Q: What does DFT (r2SCAN) give for YNi2Si2 (space group I4/mmm)?
A: The mass density is 5.89 g/cc, the E_hull (compound itself excluded from the hull) is -60 meV atom⁻¹, the crystal binding energy relative to isolated atoms is 5.43 eV per atom and the N(EF) is 0.60 per eV per atom.

Task: estimate the r2SCAN+rVV10 result for SrMg6In4 (space group P-6m2).
Answer: total magnetic moment per atom 0.00 μ_B/atom